{"formula": "trigonal lithium niobate", "case": "F_{i}", "xc": "hybrid DFT (HSE06)", "remark": "this charge state isn't settled", "distance from the F atom to its nearest neighbour, Li (charge +7) [Å]": 1.94, "distance from the F atom to its nearest neighbour, Li (charge +6) [Å]": 1.91, "distance from the F atom to its nearest neighbour, Li (charge -1) [Å]": 1.84, "distance from the F atom to its nearest neighbour, Li (charge -3) [Å]": 1.84}